Calculations on chalcopyrite ZnGeAs2 with derived from AFQMC on cohesion (with the RPA's size correction) yield a cohesive energy gain due to electron correlation of 1.69 eV per atom.
With derived from AFQMC on cohesion (with the RPA's size correction), we obtain for the thallium copper zinc sulfide TlCu3ZnS3 (No. 25) a cohesive energy gain due to electron correlation of 1.76 eV per atom.